r2SCAN+rVV10 run on Na₄MnPu₃Se₈ (R-3m, No. 166) finished: spontaneous magnetization = 0.55 T, spin polarization at the Fermi level = 100 %
r2SCAN+rVV10 run on RbCeAuS₃ (Cmcm, No. 63) finished: electron band mass = 39.00 m_e
r2SCAN shifted to the HSE06 gap run on CsPaV₂O₇ (P4/mmm, No. 123) finished: n(0) = 2.25, ion-clamped dielectric constant = 5.07, RI at 589 nm = 2.45, long-wavelength birefringence = 0.077, optical anisotropy Δn (589 nm) = 0.027, photon energy at which the direct absorption coefficient reaches 1 μm⁻¹ = 2.48 eV
r2SCAN shifted to the HSE06 gap+SOC run on Bi₂MgSe₄ (Fd-3m, No. 227) finished: direct absorption coefficient at 589 nm = 23 per μm, maximum theoretical PV efficiency for a 0.5-micrometer-thick absorber (direct absorption only) = 16.3 %
DFT-r2SCAN run on YScCS (R3m) finished: Sc–C nearest-neighbor distance = 2.41 angstrom, Y–C nearest-neighbor distance = 2.47 angstrom, Sc–S nearest-neighbor distance = 2.67 angstrom
DFT-r2SCAN run on Ti₄C₂O (C2/m, No. 12) finished: CIELAB lightness L* = 74, CIELAB a* = 4, color parameter b* = 8, CIELAB chroma C* = 9
r2SCAN+U run on BiNiO₃ (R3, No. 146) finished: stiffness coefficient c11 = 243 GPa, stiffness coefficient c12 = 125 GPa, stiffness coefficient c13 = 91.8 GPa, stiffness coefficient c33 = 166 GPa, stiffness coefficient c44 = 66.1 GPa, stiffness coefficient c14 = -3.0 GPa
r2SCAN+rVV10 run on NpSbTe (P4/nmm) finished: orbital-resolved DOS at EF for Np 6d (eV⁻¹ per Np atom) = 0.035, orbital-resolved DOS at EF for Np 5f (eV⁻¹ per Np atom) = 0.16, orbital-resolved DOS at EF for Sb 5s (eV⁻¹ per Sb atom) = 0.013, orbital-resolved DOS at EF for Sb 5p (eV⁻¹ per Sb atom) = 0.12, orbital-resolved DOS at EF for Te 5s (eV⁻¹ per Te atom) = 0.002, orbital-resolved DOS at EF for Te 5p (eV⁻¹ per Te atom) = 0.11
r2SCAN+rVV10 run on C12H13ClO4 (P-1) finished: E_f = -0.23 eV per atom
DFT-r2SCAN run on Cu₈ZnIn₂ (Immm, No. 71) finished: calculated band gap = 0.00 eV
DFT-r2SCAN run on Ni₉Zn₂Sn (P4/mmm, No. 123) finished: zinc electric field gradient (Vzz) = 0.27 ×10²¹ V/m², (Vxx − Vyy)/Vzz at the Zn site = 0.00, Zn NQCC (absolute value) = 0.804 MHz, position of the highest-frequency peak in the zinc NQR spectrum = 0.241 MHz, tin electric field gradient (Vzz) = 0.91 ×10²¹ V/m², (Vxx − Vyy)/Vzz at the Sn site = 0.00
DFT-HSE06 run on RbAsBr4 (Cmcm) finished: calculated smallest direct band-gap energy Eg,dir = 1.11 eV, calculated band gap in the presence of spin-orbit coupling = 1.01 eV
DFT-r2SCAN run on SrMg₂Pd₂ (I4/mmm, No. 139) finished: CIELAB lightness L* = 86, CIELAB a* = 0.00, color parameter b* = 11, CIELAB chroma C* = 11
r2SCAN+SOC run on C₁₅H₁₅BF₄N₂ (P2₁, No. 4) finished: Eg (r2SCAN+SOC) = 3.04 eV
r2SCAN+rVV10 shifted to the HSE06 gap run on Ga₂TeS₂ (Cc, No. 9) finished: calculated onset energy in excess of the band gap Eg = 0.08 eV, photon energy at which the direct absorption coefficient reaches 10 μm⁻¹ = 3.31 eV, direct absorption coefficient at 589 nm = 0.00 per μm, maximum theoretical PV efficiency for a 0.5-micrometer-thick absorber (direct absorption only) = 7.1 %
r2SCAN+rVV10 run on Ge(IO₃)₄ (P-1, No. 2) finished: m*h (10° off [11−1]) = 1.1 m_e, m*h (13° off [011]) = 1.8 m_e, valence-band hole effective mass at an angle of 16° to a = 5.5 m_e
DFT-r2SCAN run on RaSr₃Ti₄O₁₂ (P4/mmm, No. 123) finished: cell volume per atom = 12.3 Å3/atom
r2SCAN+rVV10 run on K₄N₂Br₃ (C2/c, No. 15) finished: nitrogen electric field gradient (Vzz) = 9.87 ×10²¹ V/m², (Vxx − Vyy)/Vzz at the N site = 0.05, N NQCC (absolute value) = 4.88 MHz, position of the highest-frequency peak in the nitrogen NQR spectrum = 3.72 MHz
DFT-r2SCAN run on HfZr₃As₂P₂ (P3m1, No. 156) finished: incompressibility = 137 GPa
r2SCAN+U shifted to the HSE06 gap run on CdMn2SnO6 (R3) finished: n(0) = 2.56, ion-clamped dielectric constant = 6.54, RI at 589 nm = 3.58, long-wavelength birefringence = 0.034, optical anisotropy Δn (589 nm) = 0.507, photon energy at which the direct absorption coefficient reaches 1 μm⁻¹ = 1.84 eV
DFT-r2SCAN run on HfPd₂Pt₅ (Fmmm, No. 69) finished: real permittivity ε′ at 633 nm = -10, imaginary part of the dielectric constant at a wavelength of 633 nm = 28
DFT-r2SCAN run on AcMg₆In₂ (P4/mmm, No. 123) finished: minimum In–In interatomic distance = 2.86 angstrom, Mg–In nearest-neighbor distance = 2.90 angstrom, minimum Mg–Mg interatomic distance = 3.16 angstrom, Ac–In nearest-neighbor distance = 3.61 angstrom
r2SCAN+rVV10 run on Tl₂MnGeSe₄ (I-42m, No. 121) finished: E_f = -0.57 eV per atom
DFT-r2SCAN run on Sc₃Zr₂Co₂ (C2/m, No. 12) finished: stiffness coefficient c44 = 33.2 GPa, stiffness coefficient c55 = 32.9 GPa, stiffness coefficient c66 = 48.1 GPa, stiffness coefficient c15 = -0.3 GPa, stiffness coefficient c25 = 1.4 GPa, stiffness coefficient c35 = -3.3 GPa
DFT-r2SCAN run on hexagonal PdTe finished: abs. cross section per particle volume (small sphere in water, 400–700 nm) = 35 μm²/μm³, abs. cross section per particle volume (small sphere in water, 700–1350 nm) = 3.4 μm²/μm³
r2SCAN+U run on Pu₃O₅N (C2/c, No. 15) finished: nitrogen electric field gradient (Vzz) = -1.73 ×10²¹ V/m², (Vxx − Vyy)/Vzz at the N site = 0.38, N NQCC (absolute value) = 0.854 MHz, position of the highest-frequency peak in the nitrogen NQR spectrum = 0.722 MHz
DFT-r2SCAN run on MoMn2Co (Fm-3m) finished: N(EF) = 0.42 per eV per atom
DFT-r2SCAN run on KLiBe₂As₂ (P-3m1, No. 164) finished: in-plane (ab) electron effective mass = 0.55 m_e, electron effective mass along the c axis = 0.87 m_e
DFT-r2SCAN run on NaSr₃PdO₆ (R-3c, No. 167) finished: spontaneous magnetization = 0.076 T, spin polarization at the Fermi level = -98 %
r2SCAN+rVV10 run on Y₂Se (Cmcm, No. 63) finished: cell volume per atom = 27.6 Å3/atom
DFT-r2SCAN run on Mg2CuAu4In (R-3m) finished: average Bader volume per Mg atom = 5.5 Å³, average Bader volume per Cu atom = 12.3 Å³, average Bader volume per Au atom = 24.3 Å³, average Bader volume per In atom = 17.3 Å³
DFT-r2SCAN run on HfV₄S₈ (P6₃/mmc, No. 194) finished: incompressibility = 68 GPa